Computed values

Al(N(CH₃)₂)Cl₂ adsorbate on Ni₂Al₃(10-11) with Al termination was studied in detailed balance with unit sticking on optB88-vdW//rev-vdW-DF2 (remark: the same calculation in rev-vdW-DF2 missed its lab check on binding energies), where its log10(kd/s⁻¹) for desorption at 200 °C equals -12.8, its log10(kd/s⁻¹) for desorption at 300 °C equals -7.4 and its log10(kd/s⁻¹) for desorption at 400 °C equals -3.6.